Simulation summary

r2SCAN + SOC gives PbHg$_2$Cl$_6$ [P$\bar{1}$] a spin splitting of the valence band of 0.00 meV, a VB spin-splitting coefficient α of 0.00 eV Å, a magnitude of the conduction-band spin splitting of 0.00 meV and a linear spin-splitting coefficient of the conduction band of 0.00 eV Å.
r2SCAN + SOC predicts that Tl$_2$TiTe$_3$O$_{12}$ [C2] has a spin splitting of the valence band of 0.00 meV and a magnitude of the conduction-band spin splitting of 0.00 meV.
r2SCAN + SOC predicts that K$_2$PdBr$_4$F$_2$ [C2/m] has a spin splitting of the valence band of 0.00 meV, a VB spin-splitting coefficient α of 0.00 eV Å, a magnitude of the conduction-band spin splitting of 0.00 meV and a linear spin-splitting coefficient of the conduction band of 0.00 eV Å.
r2SCAN + SOC gives C$_{24}$H$_{10}$Cr$_2$F$_4$O$_{10}$P$_2$ [P$\bar{1}$] a spin splitting of the valence band of 0.00 meV, a VB spin-splitting coefficient α of 0.00 eV Å, a magnitude of the conduction-band spin splitting of 0.00 meV and a linear spin-splitting coefficient of the conduction band of 0.00 eV Å.
r2SCAN + SOC predicts that 2H-CuInO2 [P63/mmc] has a spin splitting of the valence band of 0.00 meV, a VB spin-splitting coefficient α of 0.00 eV Å, a magnitude of the conduction-band spin splitting of 0.00 meV and a linear spin-splitting coefficient of the conduction band of 0.00 eV Å.
r2SCAN + SOC gives SrCaPCl [P3m1] a spin splitting of the valence band of 0.00 meV and a magnitude of the conduction-band spin splitting of 0.00 meV.
r2SCAN + SOC gives AcIn(PO4)2 [P-3] a spin splitting of the valence band of 0.00 meV, a VB spin-splitting coefficient α of 0.00 eV Å, a magnitude of the conduction-band spin splitting of 0.00 meV and a linear spin-splitting coefficient of the conduction band of 0.00 eV Å.
r2SCAN + SOC gives YRhO3 [Cmcm] a spin splitting of the valence band of 0.00 meV, a VB spin-splitting coefficient α of 0.00 eV Å, a magnitude of the conduction-band spin splitting of 0.00 meV and a linear spin-splitting coefficient of the conduction band of 0.00 eV Å.